Computed values

Within RPBE ΔSCF on r2SCAN+rVV10 geometries, a Sn atom (in Cl2Sn; bonded to 2 Cl, and to 2 Si and 2 Ti of the surface) of reacted SnCl4 (split into Cl2Sn (on Si and Ti) and 2 × Cl (on Ti)) on clean C54-TiSi$_2$(001) (θ = 0.64 nm⁻²) (remark: not checked against measurements; the thin slab distorts; the surface is metastable, as it has a lower form; other products may be lower) is found to have a core-level Sn 3d5/2 binding-energy shift (relative to Sn bonded to 4 Cl in gaseous SnCl4, after adding the adsorbate-free surface's work function) of -5.77 eV. Within PBEsol ΔSCF on r2SCAN+rVV10 geometries, a Sn atom (in ClSn; bonded to Cl, and to Ta of the surface) of reacted SnCl4 (split into Cl2Sn (on Ta) and 2 × Cl (on Ta)) on clean, distorted cubic TaN(100) surface (θ = 0.65 nm⁻²) (remark: not checked against measurements; the thin slab distorts; the surface is metastable, as it has a lower form; the slab is probably too thin, so it may be 0.4 eV off; other products may be lower) is found to have a core-level Sn 3d5/2 binding-energy shift (relative to Sn bonded to 4 Cl in gaseous SnCl4, after adding the adsorbate-free surface's work function) of -5.73 eV.